Computed values

When a free-standing α-Al2O3(10-10) thin film (corundum, R-3c, 12 cation layers) (indexed in a 4.8 × 4.8 × 13.0 Å basis, double-sided H2O adsorption, 2 per side per 62 Å² cell) is calculated with LDA on r2SCAN+rVV10 geometries (remark: not checked against measurements), the energy relative to the bulk α (corundum, R-3c) phase and free H2O at 0 K is 201.4 meV per cation.
We ran HSE06 ΔSCF on r2SCAN geometries on B on the Si site neighboring P on the Si site in low quartz (silicon dioxide) (charge 0, atom: O with 1 P at 1.46 Å, 1.5 Å from the defect) (remark: such values missed their lab check) and found that its core-level O 1s binding-energy shift (relative to the perfect crystal) is -1.34 eV.